First-principles data

## H/Si(110) (H-capped everywhere but the reacting site), band of the bend of SiH bonded to three Si (4 modes per cell) at the reacting site before the step Si2H6(g) → SiH3* + SiH3* (at two bonded surface atoms (bare Ge and bare Ge)), lateral cell size 1.3 nm²
r2SCAN+rVV10 results
intensity-weighted ⟨ν̃_harm⟩: 625 1/cm
harmonic frequency of the deuterated isotopologue (D replacing H): 468 1/cm